DFT results

At the hybrid DFT (HSE06) level, Ti substituting for Zr in Cs2ZrO3 (Cmcm) (site fraction 1/6) shows a computed largest gap near E_F of 5.323 eV and a computed ε(lowest unoccupied) − ε(highest occupied) of 5.323 eV.
According to WC, Pt substituting for Ag in Ag2CO3 (P21/m) (1 in 12) has a computed largest gap near E_F of 0.568 eV and a computed ε(lowest unoccupied) − ε(highest occupied) of 0.080 eV. When undoped Ag2CO3 (monoclinic, P21/m) is measured, the band gap is 2.5 eV.
According to hybrid DFT (HSE06), SnGeSi4 (I-4m2) has a computed largest gap near E_F of 0.810 eV and a computed ε(lowest unoccupied) − ε(highest occupied) of 0.810 eV.
According to DD-RSH-CAM, RbBrCl2 (P63/mmc) has a computed largest gap near E_F of 6.168 eV and a computed ε(lowest unoccupied) − ε(highest occupied) of 6.168 eV.
At the DD-r2SCANH level, a neutral Br vacancy defect in TaOCl2Br (C2/m) (supercell size: 30 atoms) (remark: doubtful) shows a computed largest gap near E_F of 2.433 eV.
At the hybrid DFT (HSE06) level, Cd substituting for Al (site 6 of 7) in InAl7P2As6 (Pm) (1 in 14) (remark: doubtful: a missing or small moment may come from starting with too little spin, or none) shows a computed largest gap near E_F of 1.718 eV, a total spin magnetic moment of the cell of 0.000 μB and a highest spin moment of any atom of 0.000 μB.
According to DFT (r2SCAN), Si substituting for As in Cs2Sr2PAs (P4mm) (25% Si) (remark: doubtful) has a computed largest gap near E_F of 0.578 eV.
At the hybrid DFT (HSE06) level, NiRhF6 (R-3) shows a computed largest gap near E_F of 2.213 eV, a computed ε(lowest unoccupied) − ε(highest occupied) of 2.213 eV and a highest spin moment of any atom of 1.810 μB.
According to hybrid DFT (HSE06), Ru substituting for Nb in double perovskite Sr2AlNbO6 (site fraction 1/4) (remark: doubtful) has a computed largest gap near E_F of 2.685 eV.
At the vdW-DF-C09 level, a neutral Te vacancy (next to 3 Cu and 1 V) in Cu6TaVTe8 (P-4m2) (32-atom cell) shows a computed largest gap near E_F of 0.539 eV and a computed ε(lowest unoccupied) − ε(highest occupied) of 0.539 eV.
According to HSE06@PBE, N substituting for O (site 4 of 4) in Sn3GeO8 (Pmmm) (site fraction 1/16) has a computed largest gap near E_F of 2.609 eV, a computed ε(lowest unoccupied) − ε(highest occupied) of 2.609 eV and a total spin magnetic moment of the cell of 1 μB.
According to hybrid DFT (HSE06), Mo substituting for As (6-fold site) in monoclinic As2Te3 (Mo doping level: 8.33%) has a computed largest gap near E_F of 0.643 eV, a computed ε(lowest unoccupied) − ε(highest occupied) of 0.643 eV, a total spin magnetic moment of the cell of 3 μB and a highest spin moment of any atom of 2.388 μB. In experiments on undoped As2Te3 (C2/m), the band gap is 1.0 eV (298 K).